{"formula": "unmodified α-Al2O3(0001) surface", "case": "top Al atom (originally bonded to 3 O) carrying 3 Cl and 1 PMe3 (the surface has 3 H on its O atoms), 1.37 nm² slab cell", "xc": "r2SCAN+rVV10", "remark": "a state may be metastable", "Al Bader charge [e]": 2.45, "total ligand charge by Bader partitioning [e]": -2.42, "Δz(Al), outward positive [Å]": 2.08, "shortest aluminum–surface bond length [Å]": 1.78, "no. of Al-surface bonds left": 1}